DFT results

compound & space group & method & E$_{form}$ [eV per atom] \\
\hline
Mo$_2$La$_2$Si$_2$C & C2/m & r²SCAN & -0.56 \\
TlBi3V2O10 & P1 & r²SCAN & -1.87 \\
C$_{16}$H$_{13}$BrO & P$\bar{1}$ & r2SCAN+rVV10 & -0.05 \\
Fe3OF5 & P1 & r2SCAN+U & -2.36 \\
KBCF$_6$ & P2$_1$/c & r²SCAN & -2.51 \\
GaPdSr & P2$_1$/c & r²SCAN & -0.72 \\
Ga$_2$Fr$_2$As$_2$Se & C2/m & r2SCAN+rVV10 & -0.70 \\
SnPu$_2$KCl$_8$ & P2/m & r2SCAN+U & -2.04 \\